DFT results

## S-doped AlN (P63mc, 2.78% of N sites substituted, 1.3×10²¹ cm⁻³), periodic charge-neutral dopants, lattice of the undoped crystal from r2SCAN, site point group m, no spin-orbit coupling
TASK on r2SCAN geometries results
remark: not checked against measurements
calculated mean energy of the majority-spin impurity band in the gap (above the valence band edge): 4.36 eV
calculated bottom of the majority-spin impurity band in the gap (above the valence band edge): 4.22 eV
calculated top of the majority-spin impurity band in the gap (above the valence band edge): 4.42 eV
filling of the majority-spin impurity band in the gap: 100 %
share on S of the majority-spin impurity band in the gap: 0.0 %
share on S's neighbors of the majority-spin impurity band in the gap: 21 %

## Ta-doped HfS2 (P3̅m1), 4.17% Ta_Hf, 6.2×10²⁰ cm⁻³, bulk vdW solid, neutral dopant array, undoped-host lattice parameters from r2SCAN+rVV10, site point group -3m, SOC off
LAK on r2SCAN+rVV10 geometries results
remark: not checked against measurements; another form is close in energy, and other methods may prefer it
calculated mean energy of the majority-spin impurity band in the gap (above the valence band edge): 1.24 eV
calculated bottom of the majority-spin impurity band in the gap (above the valence band edge): 1.13 eV
calculated top of the majority-spin impurity band in the gap (above the valence band edge): 1.27 eV
filling of the majority-spin impurity band in the gap: 100 %
share on Ta of the majority-spin impurity band in the gap: 51 %
share on Ta's neighbors of the majority-spin impurity band in the gap: 14 %

## GaAlAs2 (P-4m2) with C on 12.5% of the Al sites (1.4×10²¹ cm⁻³), ordered alloy, periodic array of neutral dopants, at the undoped r2SCAN lattice, no spin-orbit coupling
TASK on r2SCAN geometries results
remark: not checked against measurements
calculated mean energy of the majority-spin impurity band in the gap (above the valence band edge): 1.37 eV
calculated bottom of the majority-spin impurity band in the gap (above the valence band edge): 0.94 eV
calculated top of the majority-spin impurity band in the gap (above the valence band edge): 1.51 eV
filling of the majority-spin impurity band in the gap: 87 %
share on C of the majority-spin impurity band in the gap: 22 %
share on C's neighbors of the majority-spin impurity band in the gap: 41 %

## V-substituted 3C-SiC (F-43m) at a doping level of 1.5×10²¹ atoms/cm³ (3.12% of Si lattice positions), periodic dopant array, charge state q = 0, cell fixed to the undoped r2SCAN lattice, local symmetry -42m, no SOC
HSE06 on r2SCAN geometries results
remark: not checked against measurements; another form is close in energy, and other methods may prefer it
calculated mean energy of the majority-spin impurity band in the gap (above the valence band edge): 0.48 eV
calculated bottom of the majority-spin impurity band in the gap (above the valence band edge): 0.45 eV
calculated top of the majority-spin impurity band in the gap (above the valence band edge): 0.55 eV
filling of the majority-spin impurity band in the gap: 100 %
share on V of the majority-spin impurity band in the gap: 70 %
share on V's neighbors of the majority-spin impurity band in the gap: 8 %

## 4H-SiC (P63mc) at a substitutional Cd doping level of 7.6×10²⁰/cm³ (1.56% of C lattice sites), ordered array of neutral impurities on hexagonal (h) sites, 4 nearest-neighbor Si, pure host's r2SCAN lattice, local symmetry 3m, spin-orbit coupling neglected
LAK on r2SCAN geometries results
remark: not checked against measurements
calculated mean energy of the majority-spin impurity band in the gap (above the valence band edge): 1.69 eV
calculated bottom of the majority-spin impurity band in the gap (above the valence band edge): 1.42 eV
calculated top of the majority-spin impurity band in the gap (above the valence band edge): 1.92 eV
filling of the majority-spin impurity band in the gap: 100 %
share on Cd of the majority-spin impurity band in the gap: 30 %
share on Cd's neighbors of the majority-spin impurity band in the gap: 28 %

## α-Ga2O3 (R-3c) with W/(W+Ga) = 3.12% (1.3×10²¹ cm⁻³), periodic array of neutral dopants, undoped r2SCAN lattice, site symmetry 3, no SOC
TASK on r2SCAN geometries results
remark: not checked against measurements
calculated mean energy of the majority-spin impurity band in the gap (above the valence band edge): 3.83 eV
calculated bottom of the majority-spin impurity band in the gap (above the valence band edge): 3.79 eV
calculated top of the majority-spin impurity band in the gap (above the valence band edge): 3.90 eV
filling of the majority-spin impurity band in the gap: 100 %
share on W of the majority-spin impurity band in the gap: 78 %
share on W's neighbors of the majority-spin impurity band in the gap: 13 %

## rhombohedral (R3m) InGaZnO4 in which 6.25% of the Ga is replaced by Pb ([Pb] = 7.7×10²⁰ cm⁻³), ordered uncharged dopants in a crystal with separate gallium and zinc layers, r2SCAN-optimized lattice of the undoped material, spin-orbit effects ignored
LAK on r2SCAN geometries results
remark: not checked against measurements
calculated mean energy of the majority-spin impurity band in the gap (above the valence band edge): 1.36 eV
calculated bottom of the majority-spin impurity band in the gap (above the valence band edge): 1.13 eV
calculated top of the majority-spin impurity band in the gap (above the valence band edge): 1.41 eV
filling of the majority-spin impurity band in the gap: 100 %
share on Pb of the majority-spin impurity band in the gap: 33 %
share on Pb's neighbors of the majority-spin impurity band in the gap: 47 %